Calculated properties

Li2SO4·H2O (space group P21) was studied in vdW-DF3-opt2, where its computed least direct gap equals 5.70 eV.

As measured, PbS (Fm-3m) has a smallest direct gap of 0.41 eV (rocksalt, 300 K). Within LAK, galena (PbS) (space group Fm-3m) (on the r2SCAN+rVV10 structure) is found to have a computed least direct gap of 1.03 eV.

BiPS4 (space group Ibca) was studied in PBE0, where its computed least direct gap equals 3.16 eV.

In the lab, Sc2O3 (Ia-3) shows a band gap of 6.0 eV (cubic). Within HSEsol, cubic Sc2O3 (space group Ia-3) is found to have a computed least direct gap of 5.69 eV.

Within DD-RSH-CAM, Cs2SnI6 (space group Fm-3m) (on the r2SCAN+rVV10 structure) is found to have a computed least direct gap of 1.52 eV.

triphylite (FeLiPO4) was studied in r2SCAN meta-GGA, where its computed least direct gap equals 1.40 eV.

monoclinic Sn2K2S5 (space group C2/c) (on the r2SCAN+rVV10 structure) was studied in QSGW with the vertex, where its computed least direct gap equals 3.18 eV.

Cd12Ge17B8O58 (space group P-4) (on the r2SCAN structure) was studied in G0W0 from HSE06, where its computed least direct gap equals 5.19 eV.

CrCl2 (space group Pnnm) was studied in PBE0, where its computed least direct gap equals 4.70 eV.

orthorhombic ZrSrO3 (space group Pnma) was studied in r²SCAN0, where its computed least direct gap equals 6.54 eV.

trigonal Bi2Ba3TeO9 (space group P-3c1) was studied in B3LYP, where its computed least direct gap equals 3.77 eV.

Within an optimally tuned hybrid with spin-orbit coupling, Al2ZnO4 spinel (on the r2SCAN structure) is found to have a computed least direct gap of 7.53 eV.

Within an optimally tuned hybrid with spin-orbit coupling, monoclinic Pb3BiP3O12 (space group Cc) (on the r2SCAN structure) is found to have a computed least direct gap of 5.22 eV.

Ca(OH)2 (space group P-3m1) was studied in r²SCANh, where its computed least direct gap equals 5.80 eV.

Ba2ZnWO6 (space group Fm-3m) was studied in r²SCAN0, where its computed least direct gap equals 5.71 eV.

Within HISS, SrHI3O9 (space group P21/c) (on the r2SCAN structure) is found to have a computed least direct gap of 5.26 eV.

In experiments on FeYO3 (Pnma), the band gap is 2.58 eV. perovskite FeYO3 was studied in B3LYP, where its computed least direct gap equals 3.54 eV.

monoclinic CuHgSe2O6 (space group P21/c) was studied in r²SCANh, where its computed least direct gap equals 3.19 eV.

Within CAM-B3LYP, ilmenite-type BiNaO3 (on the r2SCAN structure) is found to have a computed least direct gap of 5.47 eV.

In the lab, PtS (P42/mmc) shows an optical gap of 0.8 eV (300 K, direct). Within GLLB-SC, cooperite (PtS) (on the r2SCAN structure) is found to have a computed least direct gap of 1.20 eV.

rock-salt EuTe (space group Fm-3m) was studied in PBE0, where its computed least direct gap equals 2.54 eV.

Within revTPSS, K2AgIn3Se6 (space group C2/c) is found to have a computed least direct gap of 1.30 eV.

Measurements on Sn3ZnCs2Se8 (P212121) find a band gap of 2.12 eV (orthorhombic). orthorhombic Sn3ZnCs2Se8 (space group P212121) (on the r2SCAN+rVV10 structure) was studied in r²SCANh, where its computed least direct gap equals 2.07 eV.

Within HSE06 with spin-orbit coupling, NaCl-type YbS (on the HSE06 structure) is found to have a computed least direct gap of 0.63 eV.